DFT results

Within r2SCAN meta-GGA, Ti2WPd [P4/mmm] is found to have a bulk modulus of 183 GPa.
ZrY3Sb4 [P2/c, #13] was studied in r²SCAN+rVV10, where its plasma frequency equals 3.42 eV, its Fermi-surface rms average of v_F equals 6.55 ×10⁵ m/s, its figure of merit ρ_0λ equals 28.0 ×10⁻¹⁶ Ω m², its minimum unscreened plasma frequency equals 3.35 eV, its largest intraband plasma frequency equals 3.53 eV and its ρ × λ (best axis) equals 26.9 ×10⁻¹⁶ Ω m².
Within r2SCAN meta-GGA, Hf6ON2 [P-31m, #162] is found to have a Hf 5d partial density of states at the Fermi level per eV per Hf atom of 0.80, an O 2p partial density of states at the Fermi level per eV per O atom of 0.065 and a N 2p partial density of states at the Fermi level per eV per N atom of 0.18.
GdSc3B4O12 [R32, #155] was studied in r2SCAN meta-GGA, where its magnetization M equals 0.35 μB per atom.
Within r2SCAN meta-GGA, AlRu5Zr2B2 [P4/mbm, #127] is found to have a Zr 4d partial density of states at the Fermi level per eV per Zr atom of 0.37, a Ru 4d partial density of states at the Fermi level per eV per Ru atom of 0.76, an Al 3p partial density of states at the Fermi level per eV per Al atom of 0.18 and a B 2p partial density of states at the Fermi level per eV per B atom of 0.098.
Within r2SCAN meta-GGA, Ti5CaO11 [Pnma, #62] is found to have an electron effective mass of 4.20 m₀.
ZnAu2Ni [P4/mmm, #123] was studied in r2SCAN meta-GGA, where its elastic stiffness constant C11 equals 218 GPa, its elastic stiffness constant C12 equals 125 GPa, its elastic stiffness constant C13 equals 145 GPa, its elastic stiffness constant C33 equals 190 GPa, its elastic stiffness constant C44 equals 75.7 GPa and its elastic stiffness constant C66 equals 34.8 GPa.
Within r2SCAN meta-GGA, AcRhTeO6 [P312] is found to have an electron effective mass of 2.00 m₀.
InRh4MgSc2 [R-3m, #166] was studied in r2SCAN meta-GGA, where its Sc 3d partial density of states at the Fermi level per eV per Sc atom equals 0.32, its Rh 4d partial density of states at the Fermi level per eV per Rh atom equals 0.25, its In 5s partial density of states at the Fermi level per eV per In atom equals 0.065 and its In 5p partial density of states at the Fermi level per eV per In atom equals 0.37.
LaMg2AuSn [I4mm] was studied in r2SCAN meta-GGA, where its spectral reflectance R(λ) at 450 nm equals 55 %, its spectral reflectance R(λ) at 550 nm equals 52 %, its spectral reflectance R(λ) at 633 nm equals 61 % and its spectral reflectance R(λ) at 650 nm equals 62 %.
Within r2SCAN meta-GGA, ordered Ba0.25Sr0.25Ca0.5 [F-43m, #216] is found to have an elastic stiffness constant C11 of 18.5 GPa, an elastic stiffness constant C12 of 10.7 GPa and an elastic stiffness constant C44 of 14.7 GPa.
Within r2SCAN meta-GGA, ordered Hf0.5Ti0.5Si [P21/m, #11] is found to have a ΔH_f of -0.81 eV atom⁻¹.
Within r2SCAN meta-GGA, Zr4Mg2Sc [Cmmm, #65] is found to have a ΔH_f of 0.07 eV atom⁻¹.
Within r2SCAN meta-GGA, Bi6TiO16P2 [C2, #5] is found to have a mean Bi Bader volume of 18.4 Å³, a mean Ti Bader volume of 7.0 Å³, a mean P Bader volume of 2.9 Å³ and a mean O Bader volume of 13.9 Å³.
Al2Ga2ScSr [P-3m1, #164] was studied in r2SCAN meta-GGA, where its plasma frequency equals 3.84 eV, its Fermi-surface rms average of v_F equals 4.84 ×10⁵ m/s, its figure of merit ρ_0λ equals 17.6 ×10⁻¹⁶ Ω m², its minimum unscreened plasma frequency equals 3.69 eV, its largest intraband plasma frequency equals 3.91 eV and its ρ × λ (best axis) equals 16.3 ×10⁻¹⁶ Ω m².
Within r²SCAN+rVV10, Ta2S [P4/nmm, #129] is found to have a mean atoms-in-molecules (AIM) charge on Ta of 0.59 e and a mean atoms-in-molecules (AIM) charge on S of -1.18 e.
Within r2SCAN meta-GGA, Ga2CuPtY [P4/nmm, #129] (remark: metallic, and in good metals electrons carry most of the heat) is found to have a ratio of bulk modulus to shear modulus of 4.88, a longitudinal sound velocity v_L of 4.10 km s⁻¹, a sound velocity v_T (shear mode) of 1.65 km s⁻¹, an average sound velocity of 1.86 km s⁻¹, a θ_Debye of 213 K and a κ_ph,min of 0.60 W/(m K).
GaPdBaGe2 [I-4m2, #119] was studied in r2SCAN meta-GGA, where its N(E_F) equals 0.30 per eV per atom.
Within r2SCAN meta-GGA, CrCoAs2 [P-3m1] is found to have an average interband contribution to Im(ε) in the 800–2500 nm range of 21.
MgInAlF6 [P312] was studied in r²SCAN shifted to the HSE06 gap, where its long-wavelength refractive index equals 1.54, its high-frequency dielectric constant equals 2.38, its index of refraction at 589 nm equals 1.57, its Δn (long-wavelength limit) equals 0.025, its birefringence at 589 nm equals 0.036 and its Abbe coefficient equals 26.
Au3Pt2Pd6 [P-1, #2] was studied in r2SCAN meta-GGA, where its plasma frequency equals 4.27 eV, its Fermi-surface rms average of v_F equals 3.39 ×10⁵ m/s, its figure of merit ρ_0λ equals 12.1 ×10⁻¹⁶ Ω m², its minimum unscreened plasma frequency equals 4.07 eV, its largest intraband plasma frequency equals 4.54 eV and its ρ × λ (best axis) equals 11.6 ×10⁻¹⁶ Ω m².
Within r2SCAN meta-GGA, InNi4Sc5 [P4/mmm, #123] is found to have an interband part of Im ε(ω) at a photon energy of 3 eV of 14 and an interband part of Im ε(ω) at a photon energy of 5 eV of 9.9.
Pd2IrHf [P4/mmm, #123] was studied in r2SCAN meta-GGA, where its elastic stiffness constant C11 equals 334 GPa, its elastic stiffness constant C12 equals 192 GPa, its elastic stiffness constant C13 equals 162 GPa, its elastic stiffness constant C33 equals 333 GPa, its elastic stiffness constant C44 equals 125 GPa and its elastic stiffness constant C66 equals 135 GPa.
CoMnScP2 [I-4m2, #119] was studied in r2SCAN meta-GGA, where its spectral reflectance R(λ) at 450 nm equals 42 %, its spectral reflectance R(λ) at 550 nm equals 43 %, its spectral reflectance R(λ) at 633 nm equals 42 % and its spectral reflectance R(λ) at 650 nm equals 41 %.
Within r2SCAN meta-GGA, nine-layer rhombohedral barium ruthenate is found to have a θ_CW of -456 K.
IrNiCo [C2/m, #12] was studied in r2SCAN meta-GGA, where its Ni quadrupolar coupling constant C_Q (absolute value) equals 6.52 MHz and its highest nuclear quadrupole resonance frequency of nickel equals 3.43 MHz.
Within r2SCAN meta-GGA, In3Pd2RuMg3 [P-62m, #189] is found to have a calculated band gap E_g of 0.00 eV.
Pd8BiSb2 [P-1] was studied in r2SCAN meta-GGA, where its Sb quadrupolar coupling constant C_Q (absolute value) equals 127 MHz and its highest nuclear quadrupole resonance frequency of antimony equals 35.6 MHz.
Within r²SCAN+U+rVV10, VHg3O2F6 [C2/m, #12] is found to have a m_e*[010] of 0.51 m₀, an electron m* at 22° relative to [101] of 0.52 m₀ and an electron m* at 2° relative to [10−1] of 1.5 m₀.
Within r2SCAN meta-GGA, GaCuPd4P [P4/mmm, #123] is found to have a lightness (L*) of 80, a CIELAB a* of -3, a b* of 2 and a CIELAB chroma C* of 3.
Within r2SCAN meta-GGA, Zn2AgMg3Y3 [P-62m, #189] is found to have a mean atomic volume of 22.9 Å^3/atom.
Within r2SCAN meta-GGA, Bi2WTi4 [I4/mcm, #140] is found to have an elastic stiffness constant C11 of 144 GPa, an elastic stiffness constant C12 of 48.2 GPa, an elastic stiffness constant C13 of 39.8 GPa, an elastic stiffness constant C33 of 149 GPa, an elastic stiffness constant C44 of 38.5 GPa and an elastic stiffness constant C66 of 57.4 GPa.